Calculated properties

1. second transition state in the aqueous oxidation of the Si-Si bond of Si(OH)3-Si(SiH3)(GeH3)2 (a cluster model of SiGe) by H2O2, 3 further explicit waters, etchant at 1 mol/L, multistep oxidation; at this point: Si-O forms, Si-Si breaks, O-O breaks and 2 H transfers: ωB97M-V/SMD//B3LYP-D4 Si-Si Wiberg bond order (bond to the leaving group) 0.62, intrinsic atomic orbital charge on the central Si 1.65 e, intrinsic atomic orbital charge on the leaving Si -0.12 e
2. non-crystalline In–Ga–Zn oxide with [In]:[Ga]:[Zn] = 1:1:2, Zn atom (bonded to 4 O at 1.98 to 2.18 Å), defect-free, quenched sample 8: DFT (r2SCAN) (remark: such values missed their lab check; a learned potential made the glass) quadrupole coupling C_Q of ⁶⁷Zn 18.1 MHz, field-gradient asymmetry η 0.29
3. beta-Ga2O3 (C2/m), N on O's site next to S on O's site, charge 0, spin 1/2, on the O site with 3 Ga at a mean 1.91 Å and the O site with 3 Ga at a mean 1.87 Å, about C1 symmetry, nucleus: N with 3 Ga at 1.86 to 1.94 Å, part of the defect and with the most spin: r2SCAN on HSE06 geometries (remark: this charge is never the stable one; in a test radical the isotropic part was over 25% off the all-electron value) isotropic ¹⁴N hyperfine coupling a 60.5 MHz, axial ¹⁴N hyperfine coupling b (A∥ = a + 2b) 40.5 MHz
4. atomic W incorporated interstitially in a-C:H ([H] = 36 at.%), charge 0, mean over cells: r2SCAN+rVV10 on r2SCAN geometries (remark: not checked against measurements; the glass is a bond-switching model; an electronic state is unsure; a lower path may be missing; the glass settles at the lowest site, which raises the barrier) barrier to migrate 10 Å from its lowest site 4.63 eV
5. α-Al2O3, Ru-on-Al substitution, charge 0, spin 1/2, about C3 symmetry, nucleus: Al with 6 O at 1.85 to 1.97 Å, 2.81 Å from the atom with the most spin, mean of 3 alike: PBEsol on HSE06 geometries (remark: the isotropic part lacks core polarization) isotropic ²⁷Al hyperfine coupling a 7.13 MHz, axial ²⁷Al hyperfine coupling b (A∥ = a + 2b) 0.82 MHz
6. subsurface H_i in Rh(100), the most weakly bound atom of an adsorbed layer of 10.4 H atoms/nm² (6 per cell), with the others left on the surface, most stable site up to 2.15 Å deep: RPBE on rescaled rev-vdW-DF2 geometries (remark: the same calculation in rev-vdW-DF2 missed its lab check on pure metals) energy relative to H on the surface 0.78 eV
7. hexagonal ZnO (P63mc) with Ce substituting for 2.78% of the Zn atoms (1.2×10²¹ cm⁻³), periodic array of neutral dopants, at the undoped r2SCAN lattice, site symmetry m, no spin-orbit coupling: DFT (r2SCAN) (remark: not checked against measurements; another form is close in energy, and other methods may prefer it) magnetic moment per dopant 0.93 μB, magnetic moment on Ce 0.81 μB, magnetic moment on Ce's neighbors -0.03 μB
8. amorphous In-Ga-Zn oxide (In:Ga:Zn = 1:3:6), O atom (bonded to 1 Ga and 2 Zn; to 1 Ga and 3 Zn without the defect; 2.89 Å from the defect) at an O vacancy (charge +2; the missing O was bonded to 1 Ga and 3 Zn; nearest metals Zn at 2.2 Å, Ga at 2.3 Å, Zn at 2.5 Å, Zn at 2.6 Å and Ga at 3.1 Å): LAK on r2SCAN geometries (remark: such values missed their lab check; a learned potential made the glass; includes a lasting rearrangement of the glass) quadrupole coupling C_Q of ¹⁷O 3.64 MHz
9. isolated Pt_ad on Ni(111) (biaxial tension, ε = 1.5%): RPBE distance to the nearest Ni atom (at the easiest hop's saddle) 2.39 Å, height above the clean surface's outermost atom (at the easiest hop's saddle) 1.88 Å, Bader charge (at the easiest hop's saddle) -0.42 e, magnitude of its Hirshfeld spin moment (at the easiest hop's saddle) 0.42 μB
10. amorphous gallium zinc oxide with an atomic Ga:Zn ratio of 5:1, O atom (bonded to 2 Ga and 2 Zn; 2.51 Å from the defect) at interstitial H (charge +1; as a hydroxyl; nearest metals Ga at 2.3 Å, Ga at 2.4 Å, Ga at 2.6 Å, Zn at 2.6 Å and Ga at 3.1 Å): DFT (r2SCAN) (remark: such values missed their lab check; a learned potential made the glass) quadrupole coupling C_Q of ¹⁷O -3.36 MHz, field-gradient asymmetry η 0.67
11. CH3CH2CH2* → CH3CHCH2* + H* on the Al-terminated D0₂₃ ZrAl3(110) surface: harmonic transition-state theory on r2SCAN+rVV10//rev-vdW-DF2 (remark: the same calculation in rev-vdW-DF2 missed its lab check on barriers) log10 of the forward rate constant in s⁻¹ (200 °C) 3.0, log10 of the forward rate constant in s⁻¹ (300 °C) 4.8, log10 of the forward rate constant in s⁻¹ (400 °C) 6.0, log10 of the backward rate constant in s⁻¹ (300 °C, per site at unit coverages) 5.5
12. Cu diffusion along the (20-21)[1-210] symmetric tilt grain boundary in hcp Ru: DFT (PBEsol) (remark: the same calculation in r2SCAN missed its lab check) activation energy including any defect formation (along [1-210]) 3.28 eV, activation energy including any defect formation (along [10-1-4]) 4.67 eV, activation energy in the easiest direction minus the bulk's -1.74 eV, activation energy in the easiest direction minus the bulk's, plus the segregation energy -2.29 eV
13. W (Im-3m), random substitution of tungsten by iridium, 3.0 per 100 lattice sites: DFT (PBEsol) shortest distance from Ir to the nearest Ir 2.91 Å, shortest distance from Ir to the nearest W 2.64 Å, shortest distance from W to the nearest W 2.65 Å
14. amorphous Al2O3 on β-Ga2O3(-201), Ga atom (bonded to 5 O at 1.84 to 2.07 Å; 2.3 Å from the defect's centre; 6.9 Å into the β-Ga2O3 from the other interface) at an O vacancy (charge +2; 6.0 Å into the β-Ga2O3 from the interface) in a stack: PBEsol ΔSCF on HSE06 geometries (remark: atoms' shifts narrowly missed their lab check; one small model of the interface; the glass has partly ordered) core-level Ga 2p binding-energy shift (relative to the mean line inside the β-Ga2O3 without the defect) 0.73 eV, initial-state part of the Ga 2p shift (relative to the mean line inside the β-Ga2O3 without the defect) 0.84 eV, final-state (screening) part of the Ga 2p shift (relative to the mean line inside the β-Ga2O3 without the defect) -0.11 eV
15. reaction MoO(acac)2(OH)* → MoO2(acac)2* + H* on Mo(111), acac: acetylacetonate: harmonic transition-state theory on r2SCAN+rVV10//rev-vdW-DF2 (remark: the same calculation in rev-vdW-DF2 missed its lab check on barriers; the barrier may be far too high, as the path may not begin at the reactant's lowest pose) log10 of the backward rate constant in s⁻¹ (300 °C, per site at unit coverages) -0.4
16. aminated m-HfO2(001) bearing 3.8 μ-NH2 and 3.8 μ-OH per nm², recoil ejection of O from the surface, kick along the outward normal to the O atom, which has 3 O-Hf bonds to the surface and lies 2.63 Å below the highest atom, 1.06 nm² cell at 0 K: r2SCAN molecular dynamics (remark: not checked against measurements) outward kinetic energy left to the O once it has escaped (estimated after a recoil of 12.42 eV) 0.58 eV, outward kinetic energy left to the O once it has escaped (estimated after a recoil of 14.13 eV) 2.53 eV
17. non-crystalline In–Ga–Zn oxide with [In]:[Ga]:[Zn] = 3:1:2, In atom (bonded to 6 O; 2.58 Å from the defect) at an O vacancy with one H 2.1 Å away (charge -1; as H on metal; the missing O was bonded to 3 In; the metals nearest to the vacant site are In at 1.8 Å, In at 2.1 Å, In at 2.5 Å, In at 3.7 Å and In at 3.7 Å): DFT (r2SCAN) (remark: such values missed their lab check, which had only other elements; a learned potential made the glass; the structure isn't a minimum in HSE06; it may ionize in a larger cell; metals trap two of the electrons, and in HSE06 such forms are almost never as stable as charge +1) quadrupole coupling C_Q of ¹¹⁵In -274 MHz, field-gradient asymmetry η 0.37
18. beta-Si3N4 (P63/m), Ge on Si's site next to Mg on Si's site, charge -1, spin 1/2, about Cs symmetry, nucleus: Mg with 4 N at 1.92 to 2.00 Å, part of the defect, 2.0 Å from the atom with the most spin: PBEsol on HSE06 geometries quadrupole coupling eQVzz/h of ²⁵Mg 8.42 MHz, net spin on the atom (in its Voronoi cell) -0.001 electrons
19. amorphous In-Zn oxide (In:Zn = 1:5), Zn atom (bonded to 4 O at 1.95 to 2.03 Å) (the lower in coupling of 2 such), defect-free, quenched sample 4: HSE06 on r2SCAN geometries (remark: such values missed their lab check; a learned potential made the glass) quadrupole coupling C_Q of ⁶⁷Zn -10.6 MHz
20. interstitial O near the interface of Al2O3 on As-terminated In0.5Ga0.5As(001), 8.6 Å into the In0.5Ga0.5As from interface 1, the upper As-terminated (001) face of In0.5Ga0.5As against Al2O3, bonded to 1 As + 1 Ga at charge 0, bonded to 2 Ga + 2 In at charge -2, Fermi level at the VBM of In0.5Ga0.5As, against O2 molecules: DFT (r2SCAN) (remark: one site in one model; its depth differs with its charge; not checked against measurements) formation energy (charge -2) 0.29 eV
21. lone Pt adatom on Pt(111) capped with one pseudomorphic Cu monolayer: transition-state theory on PBEsol (remark: not checked against measurements; the added element's arrangement is assumed; the prefactor is assumed, and may be tenfold off; only a scale, as the barrier is under 3 kT) rate per path of exchange with a surface atom (400 °C) 7.2e+11 s⁻¹
22. reaction MoO2Cl2* → MoOCl2* + O* on Si-terminated tetragonal MoSi2(112) precovered with 6.5 CH3 per nm², 1.24 nm² cell: harmonic transition-state theory on r2SCAN+rVV10//rev-vdW-DF2 (remark: the same calculation in rev-vdW-DF2 missed its lab check on clean surfaces' barriers; the surface itself rearranges; the layer rearranges into a higher form than its reference, and a lower one may exist; it may split as it lands; the layer has a lower arrangement that the search missed; may include a further rebuilding of the surface; may be too fast, as any rise to the separated fragments isn't counted) log10 of the forward rate constant in s⁻¹ (200 °C) 6.7, log10 of the forward rate constant in s⁻¹ (300 °C) 7.8, log10 of the forward rate constant in s⁻¹ (400 °C) 8.6
23. Si(110) with a monolayer of H (one on each outermost Si atom), etch step I2(g) → I (on a further Si) + I (on a further Si), with the surface's Si-Si parted, and Si-H formed (the first reaction of I2 near the Si-Si back bond of (*Si)(*SiH)2SiI), 1.25 nm² cell: HSE06-D3(BJ)//r2SCAN+rVV10 (remark: r2SCAN+rVV10 missed its lab check on barriers; a lower path may exist; another bond may react more easily) activation barrier (from the adsorbed state) 1.40 eV, transition-state energy (relative to the separated reactants) 0.85 eV, reverse barrier 0.23 eV
24. initially clean α-MoO3(010) surface after adsorption of 1.5 HBr molecules per nm², removal of one surface atom as H2O(g), 1.29 nm² cell: r2SCAN+rVV10 (remark: not checked against measurements; an upper bound; the slab may be too thin) removal energy (at the easiest site found, with any ligands taken from the surface) 0.98 eV
25. cubic InP (F-43m), H interstitial, charge 0, spin 1/2, about C3v symmetry, nucleus: P with 1 H at 1.46 Å and 3 In at 2.57 Å, 3.02 Å from the atom with the most spin: hybrid DFT (HSE06) (remark: this charge is never the stable one) net spin on the atom (in its Voronoi cell) 0.083 electrons, net s spin on the atom (in its PAW sphere) 0.012 electrons, net p spin on the atom (in its PAW sphere) -0.021 electrons, net d spin on the atom (in its PAW sphere) 0.027 electrons
26. tetragonal TiSrO3, Ni-on-Ti substitution, charge -1, spin 1/2, about C1 symmetry: DD-PBE0 on HSE06 geometries (remark: some of the distortion may be the host's own) net spin on all the Ni atoms 0.89 electrons, net spin on all the O atoms 0.07 electrons, net spin on all the Sr atoms 0.00 electrons, net spin on all the Ti atoms 0.04 electrons
27. bixbyite In2O3 (Ia-3), N-on-O substitution, net spin 1 μB at charge 0 and 0 μB at charge -1: DD-r2SCAN (remark: such barriers missed their lab check, and real ones can be far lower) classical capture barrier from the configuration-coordinate curves (electron capture at charge 0) 0.01 eV, Marcus capture barrier (electron capture at charge 0) 0.00 eV
28. C (Fd-3m), substitutional Fe dopant, charge +1, spin 1/2, about D2d symmetry, nucleus: Fe with 4 C at 1.75 Å, part of the defect and with the most spin: hybrid DFT (HSE06) net spin on the atom (in its Voronoi cell) 1.228 electrons, net s spin on the atom (in its PAW sphere) 0.011 electrons, net p spin on the atom (in its PAW sphere) -0.027 electrons, net d spin on the atom (in its PAW sphere) 1.208 electrons
29. GaN(0001), with three F for every four top Ga atoms, recoil ejection of Ga from the surface, kick along the outward normal to the Ga atom, which has 3 Ga-N and 2 Ga-F bonds to the surface and lies 1.78 Å below the highest atom, 1.05 nm² cell at 0 K: PBEsol on r2SCAN geometries (remark: not checked against measurements) frozen-atom removal energy (to take neutral Ga far away with every atom frozen) 10.98 eV
30. a-Al2O3-coated a-InGaZn4O7, O atom (bonded to 1 Ga at 1.86 Å and 3 Zn at 2.00 to 2.11 Å; 3.3 Å from the defect's centre; 4.2 Å into the amorphous InGaZn4O7 from the interface) at an O vacancy (charge +2; 1.0 Å into the amorphous InGaZn4O7 from the interface) in a stack: r2SCAN ΔSCF on HSE06 geometries (remark: atoms' shifts narrowly missed their lab check; one small model of the interface; includes a wider rearrangement of the stack) core-level O 1s binding-energy shift (relative to the mean line inside the amorphous InGaZn4O7 without the defect) 0.54 eV
31. rutile SnO2, Fe-on-Sn substitution, charge -1, 5 unpaired electrons, no free-carrier scattering, averaged over directions: PBEsol (partly with r2SCAN force constants) + T-matrix and Boltzmann transport (remark: the same calculation in r2SCAN missed its lab check on dopants that give free carriers; the defect's scattering is probably a little low; leaves out scattering by the defect's spin or reorientation) lattice thermal conductivity at 300 K (1e17 defects/cm³) 38.4 W/(m K), lattice thermal conductivity at 300 K (1e18 defects/cm³) 38.3 W/(m K), lattice thermal conductivity at 300 K (1e19 defects/cm³) 38.0 W/(m K), lattice thermal conductivity at 300 K (1e20 defects/cm³) 35.4 W/(m K), lattice thermal conductivity at 300 K (1e21 defects/cm³) 23.5 W/(m K)
32. reduced-density amorphous InGaZnO4 (ρ = 5.24 g cm⁻³), O atom (neighbours Ga at 1.94 Å (which has 3 O), Zn at 1.95 Å (4 O), In at 2.04 Å (5 O); 2.61 Å from the defect) at an O vacancy with one H 2.1 Å away (charge -1; as H on metal; the missing O was bonded to 2 Ga and 1 Zn; the metals nearest to the vacant site are Ga at 1.4 Å, Ga at 1.4 Å, Zn at 1.9 Å, Ga at 3.8 Å and In at 3.8 Å): LAK on r2SCAN geometries (remark: such values missed their lab check; a learned potential made the glass; metals trap two of the electrons, and in HSE06 such forms are almost never as stable as charge +1) quadrupole coupling C_Q of ¹⁷O 4.88 MHz, field-gradient asymmetry η 0.56